Al3 Am1 Eu1 O7 (space group Cmm2) by r²SCAN => N(E_F) 0.80 per eV per atom
Al1 B2 Fe5 Mn2 (space group P4/mbm) by r²SCAN => N(E_F) 0.18 per eV per atom
Al1 Co1 Pd1 Sc1 (space group F-43m) by r²SCAN => N(E_F) 0.34 per eV per atom
C1 Mn2 Ti1 (space group P4/nmm) by r²SCAN => N(E_F) 0.40 per eV per atom
Ir2 Sc5 Sn4 (space group Pbam) by r²SCAN => N(E_F) 0.42 per eV per atom
In1 Ni1 Sc1 Zn1 (space group F-43m) by r²SCAN => N(E_F) 0.45 per eV per atom
Au1 Rh2 Sn2 (space group P4/mbm) by r²SCAN => N(E_F) 0.49 per eV per atom
Ga2 Sc1 Sn1 (space group P4/mmm) by r²SCAN => N(E_F) 0.47 per eV per atom
Mg12 Sn7 Sr2 (space group P-3) by r²SCAN => N(E_F) 0.12 per eV per atom
Ag2 Ba1 In6 (space group P4/mmm) by r²SCAN => N(E_F) 0.33 per eV per atom
Ba2 Ir3 Pd1 Sb4 (space group P-4m2) by r²SCAN => N(E_F) 0.55 per eV per atom
Bi5 In4 Mg3 (space group C2/m) by r2SCAN+rVV10 => N(E_F) 0.34 per eV per atom